Formula	Space group	Method	Mean hole mass [mₑ]
CaSc2O4	Pnma	r2SCAN+rVV10, averaged at 300 K	2.20
2H-CuScO2	P63/mmc	r2SCAN, averaged at 300 K, over all directions	3.23
AsPSnZn	No. 24	r2SCAN+rVV10, without spin-orbit coupling, averaged at 300 K, over all directions	0.37
ZnAlAsS	Pmn21	r2SCAN+rVV10, without spin-orbit coupling, averaged at 300 K, over all directions	0.41
BeHg₃Se₄	No. 121	r2SCAN+rVV10, without spin-orbit coupling, averaged at 300 K, over all directions	0.57
Ag₂MgS₄Si	No. 121	r2SCAN, averaged at 300 K, over all directions	1.44
Mg2ZnO3	P-3m1	r2SCAN+rVV10, averaged at 300 K	2.70
CGa₃N₃Si	No. 6	r2SCAN+rVV10, without spin-orbit coupling, averaged at 300 K, over all directions	0.85
MgMo2O4	Fd-3m	r2SCAN+U+rVV10, without spin-orbit coupling, averaged at 300 K, over all directions	2.47
ClO₂SbSr	No. 63	r2SCAN+rVV10, averaged at 300 K	2.54
MgO₅Te₂	No. 60	r2SCAN, averaged at 300 K, over all directions	0.68
CaLaMgTaO6	P21	r2SCAN+rVV10, averaged at 300 K	6.26
MoO₆Sc₂	No. 136	r2SCAN+U, without spin-orbit coupling, averaged at 300 K, over all directions	2.15
Ga₂MgN₄Si	No. 121	r2SCAN+rVV10, without spin-orbit coupling, averaged at 300 K, over all directions	1.22
Bi₁₅O₂₄Sc	No. 6	r2SCAN, averaged at 300 K, over all directions	3.51
stannite-type CuGaS₄Zn₂	-	r2SCAN, averaged at 300 K, over all directions	1.13
KS₂Tb	No. 166	r2SCAN, averaged at 300 K, over all directions	0.85
Cd₄OS₃	No. 31	r2SCAN+rVV10, averaged at 300 K	1.15
CuGaMnS₃	No. 8	r2SCAN+rVV10, without spin-orbit coupling, averaged at 300 K, over all directions	1.22
monoclinic Bi₂O₁₁Te₄	-	r2SCAN, averaged at 300 K, over all directions	5.88
CaN₂Zn₂	No. 164	r2SCAN, without spin-orbit coupling, averaged at 300 K, over all directions	0.72
Nb₂O₈ZnZr	No. 3	r2SCAN+rVV10, averaged at 300 K	3.17
Al₂GeSe	No. 122	r2SCAN, averaged at 300 K, over all directions	0.56
LaPrCr2O6	Pmc21	r2SCAN+rVV10, without spin-orbit coupling, averaged at 300 K, over all directions	4.91